Simulation summary

Compound  System  Functional  Remark  Result
SiHBr(a) → SiBr(a) + H(a) on the W(110) facet  -  harmonic transition-state theory on optB88-vdW//rev-vdW-DF2  the same calculation in rev-vdW-DF2 missed its lab check on barriers  log10 of the forward rate constant in s⁻¹ (200 °C) 13.0; log10 of the forward rate constant in s⁻¹ (300 °C) 13.0; log10 of the forward rate constant in s⁻¹ (400 °C) 13.0; log10 of the backward rate constant in s⁻¹ (300 °C, per site at unit coverages) 9.0
CFO(a) → CF(a) + O(a) on the Rh(211) facet  -  harmonic transition-state theory on RPBE//rev-vdW-DF2  -  log10 of the forward rate constant in s⁻¹ (200 °C) -4.8; log10 of the forward rate constant in s⁻¹ (300 °C) -1.9; log10 of the forward rate constant in s⁻¹ (400 °C) 0.2; log10 of the backward rate constant in s⁻¹ (300 °C, per site at unit coverages) -1.2
BH2Br(a) → BHBr(a) + H(a) on the Mo(110) facet  -  harmonic transition-state theory on optB88-vdW//rev-vdW-DF2  the same calculation in rev-vdW-DF2 missed its lab check on barriers  log10 of the forward rate constant in s⁻¹ (200 °C) 8.2; log10 of the forward rate constant in s⁻¹ (300 °C) 9.2; log10 of the forward rate constant in s⁻¹ (400 °C) 9.9; log10 of the backward rate constant in s⁻¹ (300 °C, per site at unit coverages) 8.1; log10 of the reaction probability per collision from the gas (300 °C) 0.0
CH3CHCHC* dissociation to CH3CCHC* and H* on NiSi(010) with mixed Ni/Si termination (indexed with b < a < c)  -  harmonic transition-state theory on RPBE//rev-vdW-DF2  -  log10 of the forward rate constant in s⁻¹ (200 °C) -0.6; log10 of the forward rate constant in s⁻¹ (300 °C) 1.8; log10 of the forward rate constant in s⁻¹ (400 °C) 3.5; log10 of the backward rate constant in s⁻¹ (300 °C, per site at unit coverages) 2.6
reaction Ru(Me-amd)2* + H* → Ru(Me-amd)* + HMe-amd* on Ru(10-15)  HMe-amd: N,N'-dimethylacetamidine, Me-amd: N,N'-dimethylacetamidinate  harmonic transition-state theory on rev-vdW-DF2  this method missed its lab check on barriers; the barrier may be far too high, as the path may not begin at the reactant's lowest pose  log10 of the forward rate constant in s⁻¹ (200 °C, per site at unit coverages) -2.1; log10 of the forward rate constant in s⁻¹ (300 °C, per site at unit coverages) 0.7; log10 of the forward rate constant in s⁻¹ (400 °C, per site at unit coverages) 2.6
the reaction Al(CH3CH(CH2)CH3)3Cl* + Ir(CO)3* → Al(CH3CH(CH2)CH3)2Cl* + Ir(CH3CH(CH2)CH3)(CO)3* on Al/Ir-terminated IrAl(110)  -  harmonic transition-state theory on r²SCAN+rVV10//rev-vdW-DF2  the same calculation in rev-vdW-DF2 missed its lab check on barriers; a bond is so stretched that an adsorbate may be little more than its pieces; the barrier may be far too high, as the path may not begin at the reactant's lowest pose; the path may not begin at the reactant's pose  log10 of the forward rate constant in s⁻¹ (200 °C, per site at unit coverages) -4.5; log10 of the forward rate constant in s⁻¹ (300 °C, per site at unit coverages) -1.7; log10 of the forward rate constant in s⁻¹ (400 °C, per site at unit coverages) 0.3
MoOI4* → MoOI3* + I* on the Si-terminated (10-11) surface of hexagonal MoSi2  -  harmonic transition-state theory on r²SCAN+rVV10//rev-vdW-DF2  the same calculation in rev-vdW-DF2 missed its lab check on barriers; the saddle has no imaginary mode on a rigid slab; the saddle is mainly another motion than the bond's breaking; further bonds break past the saddle  log10 of the forward rate constant in s⁻¹ (200 °C) 11.3; log10 of the forward rate constant in s⁻¹ (300 °C) 11.5; log10 of the forward rate constant in s⁻¹ (400 °C) 11.6; log10 of the reaction probability per collision from the gas (300 °C) 0.0
SiHI(a) → SiH(a) + I(a) on the Cu(111) facet  -  harmonic transition-state theory on RPBE//rev-vdW-DF2  -  log10 of the forward rate constant in s⁻¹ (200 °C) 9.9; log10 of the forward rate constant in s⁻¹ (300 °C) 10.3; log10 of the forward rate constant in s⁻¹ (400 °C) 10.6; log10 of the backward rate constant in s⁻¹ (300 °C, per site at unit coverages) 7.5
reaction Al(N(CH3)2)2(iPr-amd)* → Al(N(CH3)2)(iPr-amd)* + N(CH3)2* on Al/Co-terminated CoAl(110)  iPr-amd: N,N'-diisopropylacetamidinate  harmonic transition-state theory on optB88-vdW//rev-vdW-DF2  the same calculation in rev-vdW-DF2 missed its lab check on barriers  log10 of the forward rate constant in s⁻¹ (200 °C) 7.5; log10 of the forward rate constant in s⁻¹ (300 °C) 8.5; log10 of the forward rate constant in s⁻¹ (400 °C) 9.2; log10 of the backward rate constant in s⁻¹ (300 °C, per site at unit coverages) 1.0; log10 of the reaction probability per collision from the gas (300 °C) 0.0
the reaction C2H2* → CHC* + H* on Ir(211)  -  harmonic transition-state theory on r²SCAN+rVV10//rev-vdW-DF2  the same calculation in rev-vdW-DF2 missed its lab check on barriers  log10 of the forward rate constant in s⁻¹ (200 °C) 9.4; log10 of the forward rate constant in s⁻¹ (300 °C) 10.1; log10 of the forward rate constant in s⁻¹ (400 °C) 10.6; log10 of the backward rate constant in s⁻¹ (300 °C, per site at unit coverages) 5.0; log10 of the reaction probability per collision from the gas (300 °C) 0.0
H atom transfer from adsorbed CH3C(CH2)CH2 to the Si-terminated Mo3Si(110) surface, leaving CH3C(CH)CH2*  -  harmonic transition-state theory on RPBE//rev-vdW-DF2  -  log10 of the forward rate constant in s⁻¹ (200 °C) 1.5; log10 of the forward rate constant in s⁻¹ (300 °C) 3.3; log10 of the forward rate constant in s⁻¹ (400 °C) 4.6; log10 of the backward rate constant in s⁻¹ (300 °C, per site at unit coverages) 7.1
H atom transfer from adsorbed CHNH to the Si-terminated NbSi2(10-12) surface, leaving HCN*  -  harmonic transition-state theory on RPBE//rev-vdW-DF2  the surface itself rearranges  log10 of the forward rate constant in s⁻¹ (200 °C) 3.9; log10 of the forward rate constant in s⁻¹ (300 °C) 5.5; log10 of the forward rate constant in s⁻¹ (400 °C) 6.7; log10 of the backward rate constant in s⁻¹ (300 °C, per site at unit coverages) 3.1
SiI loss from the ring (cyclo[CH(SiI)CHCHCHCH]* → (Cp)* + SiI*) on the Si-terminated (011) face of PtSi with axes b < a < c  -  harmonic transition-state theory on optB88-vdW//rev-vdW-DF2  the same calculation in rev-vdW-DF2 missed its lab check on barriers  log10 of the forward rate constant in s⁻¹ (200 °C) 6.8; log10 of the forward rate constant in s⁻¹ (300 °C) 8.0; log10 of the forward rate constant in s⁻¹ (400 °C) 8.9; log10 of the backward rate constant in s⁻¹ (300 °C, per site at unit coverages) 11.1
the reaction CH3N(CH3)CH2CH2NCH3* → CH3N(CH3)CH2CHNCH3* + H* on Si-terminated CoSi2(111)  -  harmonic transition-state theory on RPBE//rev-vdW-DF2  -  log10 of the forward rate constant in s⁻¹ (200 °C) 4.4; log10 of the forward rate constant in s⁻¹ (300 °C) 6.0; log10 of the forward rate constant in s⁻¹ (400 °C) 7.2; log10 of the backward rate constant in s⁻¹ (300 °C, per site at unit coverages) 6.0
splitting of Al(C2H5)(CH3O)* into Al(CH3O)* and C2H5* on the Al3Ta(110) surface with aluminum as the outermost layer  -  harmonic transition-state theory on RPBE//rev-vdW-DF2  -  log10 of the forward rate constant in s⁻¹ (200 °C) 0.3; log10 of the forward rate constant in s⁻¹ (300 °C) 2.3; log10 of the forward rate constant in s⁻¹ (400 °C) 3.8; log10 of the backward rate constant in s⁻¹ (300 °C, per site at unit coverages) 9.9
surface step WOCl4* + SiCl3* → WOCl3* + SiCl4* on the silicon-terminated (112) face of tetragonal WSi2  -  harmonic transition-state theory on rev-vdW-DF2  this method missed its lab check on barriers; a lower path, on which other bonds change too, may exist; the barrier may be far too high, as the path may not begin at the reactant's lowest pose; further bonds break past the saddle  log10 of the forward rate constant in s⁻¹ (200 °C, per site at unit coverages) -13.6; log10 of the forward rate constant in s⁻¹ (300 °C, per site at unit coverages) -9.0; log10 of the forward rate constant in s⁻¹ (400 °C, per site at unit coverages) -5.8